First-principles data

1. GaAl6As7 (R3m): PET-MAD-S 1.6 (machine-learned potential) softest optical mode frequency at q = 0 (negative if unstable) 38.17 cm-1
2. NaPb (Pm-3m): DFT (PBE) electronic density of states near the Fermi level (within about 0.2 eV) 0.448 states/eV per atom, mean carrier speed at the Fermi energy 11.19 10⁵ m/s, Hill shear modulus 8.42 GPa, Young's modulus (Voigt–Reuss–Hill average) 22.60 GPa, elastic constant C11 26.51 GPa, elastic constant C12 22.49 GPa
3. tetragonal ordered Mg₁.₅Cd₁.₅Sb₂ (P4̄2m), under 6 GPa pressure: PBE+D4 theoretical E_g 0.00 eV
4. omega-tantalum (P6/mmm): PET-MAD-S 1.6 (machine-learned potential) elastic constant C11 284.7 GPa, elastic constant C12 126.8 GPa, elastic constant C13 103.5 GPa, elastic constant C33 390.7 GPa, elastic constant C44 -7.12 GPa
5. Sr2ZrSnO6 (P4/mcc): SevenNet-l3i5 (machine-learned potential) highest phonon frequency at q = 0 for the cell used in the calculation 775.6 cm-1, ΔE vs. I4/m order 7.641 meV/atom
6. trigonal GaTaCGe (P3m1): MACE-MPA-0 (machine-learned potential) enthalpy of formation 0.20 eV per atom
7. monoclinic HfTi₂NiSi₄ (Pm), (100) biaxial strain, ε = -0.75%: DFT (LDA) electronic density of states near the Fermi level (within about 0.2 eV) 0.585 states/eV per atom
8. orthorhombic Y₃Mn₈C₆ (Fmmm): DFT (PBE) volume per atom 11.1 A^3/atom
9. monoclinic ordered Si₀.₅Ge₀.₁₂₅Sn₀.₃₇₅ (Cm): DFT (r2SCAN) enthalpy of formation 0.11 eV per atom
10. MgZn4O5 (R3m), -0.5% biaxial strain in the (0001) plane: DFT (PBEsol) length of lattice vector a 3.207 Å, lattice parameter c 39.49 Å, crystal density 5.183 g/cm^3, mean nearest-neighbour distance 1.965 Å, d_min(Zn–first shell) 1.965 Å, longest Zn–neighbour distance in the first coordination sphere 1.973 Å
11. trigonal Sn₂PtS₂Se₄ (P3m1): DFT (LDA) (remark: doubtful: it includes the strain energy of another functional's geometry) enthalpy of formation -0.41 eV per atom
12. monoclinic LaAu₃GaAl (P2/m): PET-OMat-S (machine-learned potential) enthalpy of formation -0.63 eV per atom
13. GeF2 (P212121): DFT (LDA) m_h* (harmonic average over directions) 2.893 m0
14. GeSnO4 (P21/c), +0.8% biaxial strain in the (001) plane: DFT (PBE) volume per atom 11.2 A^3/atom
15. purple plague (AuAl₂) (Fm3̄m): DFT (PBE) electronic density of states near the Fermi level (within about 0.2 eV) 0.306 states/eV per atom, mean carrier speed at the Fermi energy 10.88 10⁵ m/s
16. BiSb3S6 (R3m): hybrid DFT (HSE06) theoretical minimum direct band gap 0.651 eV
17. tetragonal ordered Sn₀.₁₂₅Ge₀.₁₂₅Si₀.₇₅ (P4̄2m), under uniaxial strain of +2.25% in the [110] direction: HSE06@PBE theoretical minimum direct band gap 0.645 eV
18. tetragonal BAlP₂ (P4̄m2), +1.5% shear, axes [110] and [001]: DFT (PBEsol) mean nearest-neighbour distance 2.107 Å, d_min(Al–first shell) 2.310 Å, longest Al–neighbour distance in the first coordination sphere 2.320 Å
19. monoclinic ordered Sn₀.₅Si₀.₅O₂ (C2), under uniaxial strain of +3% in the [001] direction: DFT (PBE) effective mass of electrons 0.66 m0
20. novgorodovaite (CaCH₂O₃Cl), (001) biaxial strain, ε = -1%: DFT (PBE) strain energy 1.177 meV/atom, mean in-plane stress (negative in compression) -1.277 GPa
21. trigonal HfZr₂S₆ (P3̄m1): DFT (PBE) enthalpy of formation -1.25 eV per atom
22. triclinic In₂Ga₄ScAlSe₁₂ (P1): HSEsol theoretical E_g 1.27 eV
23. WSSe, nanosheet: Stillinger-Weber (force field) (remark: without LO-TO splitting) top zone-centre optical mode 483 cm-1
24. monoclinic Sn₃Ge₈C (Pm): PET-OMat-S (machine-learned potential) enthalpy of formation 0.24 eV per atom